Formula, System, Method, Remark, E_seg relative to a substitutional site in bulk Ru (negative if bound) [eV]
Co at the coincidence interface of Ru(0001) with N-terminated wurtzite AlN(000-1), "substituting for Ru 1.0 Å from the interface plane, one solute atom per 0.76 nm², matched at 4:3 surface cells, rotated by 30°, AlN strained by 0.5% and 0.5%", r²SCAN, "not checked against measurements; an idealized interface, with no sites tried inside the AlN", -0.33